At the DD-RSH-CAM level, a Ti interstitial defect in zinc blende GaSb (remark: an unsure finite-size correction; a lower state may be missing; spin-orbit coupling matters here, and is left out; less sure for a partly filled d or f shell; a charge may not be stable; this method missed its lab check) shows a (+2/+1) thermodynamic transition level above the valence band edge of 0.28 eV and a (+2/+1) thermodynamic transition level below the conduction band edge of 0.74 eV.
At the PBEsol + Landauer transport level, O at the Σ13 (510)[001] symmetric tilt grain boundary in fcc Cu (interstitial, 1.02 solute atoms per nm²) (remark: the same calculation in r2SCAN missed its lab check on pure metals' clean boundaries; may not be converged) shows a change in specific resistance relative to the clean grain boundary of 0.117 fΩ m², a specific resistance of 0.228 fΩ m², a mean electron reflectance of 20.5 % and a Landauer conductance divided by cross-sectional area of 0.8999 ×10¹⁵ S/m².
At the ωB97M-V//ωB97X-D3(BJ) level, the gas-phase dissociation Mo(C4H6)(CO)⁺ → Mo(CO)⁺ + 1,3-C4H6 (ligand: butadiene) (remark: not checked against measurements; unsure, as CCSD(T) disagrees; a ground state's spin is unsure) shows an energy change on dissociation at 0 K of 2.42 eV.
According to harmonic transition-state theory on optB88-vdW//rev-vdW-DF2, the reaction COH* → OH* + C* on Si-terminated NiSi2(111) (remark: the same calculation in rev-vdW-DF2 missed its lab check on barriers) has a log₁₀ of the forward rate constant kf (s⁻¹) at 200 °C of 6.7, a log₁₀ of the forward rate constant kf (s⁻¹) at 300 °C of 7.8, a log₁₀ of the forward rate constant kf (s⁻¹) at 400 °C of 8.5 and a log10 of the site-normalized backward rate constant in s⁻¹ at unit coverages, 300 °C of -1.3.
According to r²SCAN-D4//ωB97X-D3(BJ), the gas-phase dissociation BH(NEt2) → BH + NEt2 (remark: not checked against measurements) has a bond dissociation energy (BDE) at 0 K of 4.88 eV.
At the HSE06 on r²SCAN+rVV10 geometries level, polar o-HfO2 (101) (bulk Pmn2_1, free-standing slab, 6 cation layers) (indexed on a 3.4 × 5.1 × 3.8 Å cell, with 1 × (F⁻ added on the positive face and O replaced by F on the negative face) per 26 Å² cell) (remark: not checked against measurements) shows a polymorph energy of the bulk from which the slab was cut, measured from the monoclinic (P21/c) bulk of 135.6 meV per cation.
According to r2SCAN, ZrB2 (P6/mmm, #191) (AlB2-type structure, in shear on (11-22) along [-1-123], other stresses relaxed) has a min. phonon freq. (28% shear strain, small-supercell q-points, excl. Γ acoustic modes, imaginary if < 0) of 2.39 THz.
According to transition-state theory on r²SCAN+rVV10, tetrakis(dimethylamido)hafnium adsorbed on a full inhibitor layer of butylphosphonic acid (bound by BuPO3H2 + OH* → PC4H10O3* + H2O; 3.4 per nm²), less one molecule per cell, on a-TiO2 (4.1 OH/nm²) (1.46 nm² cell, gas at 10 Pa) (remark: not checked against measurements; a better pose may have been missed; one patch of a glass that a learned potential made; the adsorbed precursor has a lower state, perhaps behind a barrier; the reference layer relaxed to a lower form; with estimated vibrations) has a log10(equilibrium coverage) of the molecularly adsorbed species at 250 °C, as a fraction of sites and with reactions neglected of -12.4.
At the rev-vdW-DF2//r²SCAN+rVV10 level, the reaction 1/2 H2(g) → H(surface) on initially bare Si(111), with adatoms and rest atoms (2×2), after adsorbing 2.6 H per nm² (1.53 nm² cell) (remark: r2SCAN+rVV10 missed its lab check on metals; a rebuilt layer, which a real surface needn't reach) shows a cumulative average reaction energy up to this coverage, starting from zero of -0.88 eV and a coverage-averaged reaction energy, 1.3 nm⁻² → this coverage of -1.00 eV.
At the HSE06 level, V_O near the SiO2/4H-SiC(11-20) interface (1.7 Å into the amorphous SiO2 from interface 2, at a site bonded to 2 Si, Fermi level at the VBM of 4H-SiC, against O2 molecules) (remark: one site in one model; not checked against measurements) shows a formation energy (q = 0) of 5.52 eV and a formation energy (q = -1) of 8.98 eV.
At the r2SCAN level, Al-doped SiGe (F-43m, 3.7×10²⁰ cm⁻³, 1.56% of Ge sites substituted) (ordered alloy, periodic array of neutral dopants, at the undoped r2SCAN lattice, no spin-orbit coupling) (remark: not checked against measurements) shows a doped-to-undoped band velocity ratio at the Fermi surface, corrected for supercell band folding of 0.98, an unfolded spectral weight at the Fermi level of 94 %, a site-projected band weight on Al (Fermi surface) of 1.7 % and a percentage contribution of the replaced atom to the undoped band at the Fermi level of 0.9 %.
According to transition-state theory on ωB97M-V//r²SCAN+rVV10, the reaction NH2* + nPrCOOH → C4H7O2* + NH3 (nPrCOOH = butanoic acid) on amorphous Si3N4 with 4.3 NH2 and 4.3 NH per nm² (1.16 nm² cell, gas at 10 Pa) (remark: r2SCAN+rVV10 missed its lab check on sticking probabilities; its edge-sharing tetrahedra may be unusually reactive; one patch of a glass that a learned potential made; the slab has a lower form) has a log10 of the site-normalized net reaction rate in s⁻¹ at 150 °C, with competing channels neglected of 0.5, a log10 of the site-normalized net reaction rate in s⁻¹ at 250 °C, with competing channels neglected of 0.2, a log10 of the site-normalized net reaction rate in s⁻¹ at 350 °C, with competing channels neglected of 0.0 and a log10 of the site-normalized net reaction rate in s⁻¹ at 450 °C, with competing channels neglected of -0.1.